Calculations on tungsten(IV) selenide [P4_2/mnm, no. 136] with PET-OMat-S (machine-learned potential) yield a highest Γ-point phonon frequency of the simulation cell of 283.1 1/cm.